Calculated properties

According to optB88-vdW//PBE0-D3(BJ), the gas-phase reaction SiBr2Cl2 → SiBr2Cl + Cl (remark: not checked against measurements) has a ΔrH(298 K) of 417.4 kJ mol⁻¹.
According to DFT (r2SCAN), Al self-diffusion in bulk fcc Al (remark: this method missed its lab check) has a migration barrier of the Al vacancy of 0.77 eV and a migration barrier of the Al self-interstitial of 0.14 eV.
According to PBE0-D3(BJ)//ωB97X-D3(BJ), gas-phase negative ion formation via e⁻ + CHBr2 → CHBr + Br⁻ (remark: not checked against measurements; a ground state's spin is unsure) has a thermochemical reaction threshold ΔE(0 K) of 0.02 eV.
According to transition-state theory on optB88-vdW//r2SCAN+rVV10, HfCl4 adsorbed on a full inhibitor layer of 3-hexyne (bound by hexyne → C6H9* + ½ H2; 3.2 per nm²) on Ru(0001) (clean surface) (1.57 nm² periodic slab, gas held at 10 Pa) (remark: not checked against measurements; with estimated vibrations) has a log10(equilibrium coverage) of the molecularly adsorbed species at 250 °C, as a fraction of sites and with reactions neglected of -7.9.
At the r2SCAN+rVV10 level, the reaction O-H* + AlMe2(OiPr) → O-AlMe(OiPr)* + CH4 (first ligand exchange) on hydroxylated monoclinic HfO2(-111), with 2.3 terminal OH and 2.3 bridging OH per nm² (calculated in a cell of 1.31 square nanometers) shows a ZPE(TS) − ZPE(adsorbed reactants) of -0.12 eV, a zero-point energy correction to the transition-state energy relative to the separated reactants of -0.04 eV, a change in zero-point energy upon adsorption, before any reaction of 0.08 eV and a ZPE correction to the reaction energy from separated reactants to separated products of 0.03 eV.
At the ωB97X-D3(BJ) (ωB97X-V for some structures) level, the gas-phase oxidative addition MoCp(CO)(NO) + SiH2Cl2 → Mo(SiH2Cl)CpCl(CO)(NO) shows an activation entropy ΔS‡ at 298 K and 1 bar for the singlet pathway from isolated reactants of -193.5 J/(mol K) and a ZPVE term in the enthalpy barrier for the singlet channel with respect to infinitely separated reactants of 4.9 kJ mol⁻¹.
According to r2SCAN+rVV10, a 5-layer stack of BN in Ab Bc Cb Ba Ac stacking (stacking listed bottom to top, anions in uppercase) (remark: not checked against measurements) has an electrostatic potential offset of layer 5 relative to layer 4 (averaged over each layer's atoms, layers labelled from the bottom) of 93.9 mV and an electron transfer into layer 5 from the underlying layer 4 of -2.94 ×10¹² cm⁻².
According to rev-vdW-DF2, outward diffusion of H at the Pd(100) surface (1.6 H atoms/nm², from its most stable site up to 2.15 Å deep to that on the surface) has an energy barrier for the entire pathway, neglecting zero-point vibrational energy of 0.03 eV, a ΔZPE‡ of -0.02 eV and a pre-exp. factor (300 °C) of 9.5e+12 s⁻¹.